DFT results

When NiSeO3 (Pnma) is calculated with r2SCAN+U, the highest lattice vibrational frequency is 795 cm-1, the maximum ω_LO(Γ) is 795 cm-1, the ⟨ω_ph⟩ is 361 cm-1, the Debye temperature from the mean lattice vibrational frequency is 693 K, the largest gap in the phonon spectrum is 115 cm-1 and the vibrational energy at 0 K is 67.2 meV per atom.

When Ba3Mn2O9Ru (R3m, #160) is calculated with r2SCAN+U, the formation energy from the elements is -2.39 eV/atom.

We ran r2SCAN on K6MgO4 (P63mc) (at 300 K) and found that its percentage ratio of third-order to harmonic forces under classical thermal sampling is 22, its four-phonon percentage of the total scattering rate of heat-carrying phonons is 8 and its percent of lattice heat conduction due to interband phonon tunneling is 20.

We ran r2SCAN on NiPZr4 (P4/mcc, #124) and found that its electron–phonon coupling constant λ is 0.58, its percentage of the electron-phonon coupling constant λ from the three lowest branches is 21 %, its superconducting transition temperature is 2.4 K, its T_c^aniso is 2.4 K, its T_c^McMillan is 2.7 K and its Allen–Dynes T_c is 2.8 K.